Calculated properties

compound  symmetry  functional  lattice constant a [Å]  lattice constant c [Å]  density [g/cm³]  mean distance to the nearest neighbour [Å]
CdS₂Zn  P-4m2  r²SCAN  3.955  5.705  4.501  2.398
C₃GeSi₂  P3m1  rev-vdW-DF2  2.783  10.40  3.924  1.828